Simulation summary

Crystal	Space group	Method	Remark	Formation energy [eV per atom]	experimental value
ZrTi3Zn2N2	#6	PBEsol	-	-1.10	-
HfZrTiN3	#164	HSE06	-	-1.78	-
Hf2TaMo3	Cmm2	LDA	doubtful: it includes the strain energy of another functional's geometry	0.06	-
Na2In3Br5	#12	LAK	doubtful: it includes the strain energy of another functional's geometry	-1.37	-
V6MoRh	#65	LDA	-	-0.21	-
Ti4N	#221	SCAN	-	-0.86	-
Zr4Bi3AsSe4	#8	AM05	doubtful: it includes the strain energy of another functional's geometry	-0.85	-
Sr2Ge3Al5	#115	r2SCAN+rVV10	-	-0.25	-
CsRbO2	#20	MACE-MPA-0 (machine-learned potential)	-	-1.11	-
Mg2AlNO2	Cmc21	PBEsol	-	-2.21	-
Na2BaSrSb2	#115	LDA	-	-0.80	-
In2SbP	#8	PBEsol	-	-0.09	-
LiIn2SbS2	I-4m2	vdW-DF-cx	-	-0.64	-
scheelite-type strontium molybdate	-	PBEsol	-	-2.64	formation enthalpy -2.6966 eV/atom (298 K)
Sn2Sb2Te5	#164	mBEEF	doubtful: it includes the strain energy of another functional's geometry	-0.16	-
ScNiGe	#189	LDA	doubtful: it includes the strain energy of another functional's geometry	-0.84	-
HfTh2O3I6	Cm	LDA	-	-2.49	-
Hg2Ag3	#12	PBEsol	-	0.00	-
LaPd2Sb	#166	r²SCAN	-	-0.93	-
Mo2RuAl3	#194	r²SCAN	-	-0.35	-
Nb4TeSe	#74	rVV10	-	-0.36	-
Cd2Pb2ZnSe5	#160	mBEEF	doubtful: it includes the strain energy of another functional's geometry	-0.54	-
HfGe	#63	PBEsol	-	-0.71	-
Sc3Pt2In	#123	LDA	-	-1.00	-
InGa2BAs4	#8	PBEsol	-	-0.06	-
Cd4Hg2SSe5	P3m1	rev-vdW-DF2	doubtful: it includes the strain energy of another functional's geometry	-0.43	-
Y2CoGa3	#8	r2SCAN+rVV10	-	-0.59	-
Rb4Na2PAs	#187	PET-MAD-S 1.6 (machine-learned potential)	-	-0.42	-
YPd5Te	#123	WC	-	-0.58	-
Mg3PBrI2	#6	MACE-MPA-0+D3(BJ) (machine-learned potential)	-	-1.08	-
Mg2Zn4S3Se3	#10	r2SCAN+D3(BJ)	doubtful: it includes the strain energy of another functional's geometry	-0.93	-
In3Al3P5Sb	#156	LDA	-	-0.31	-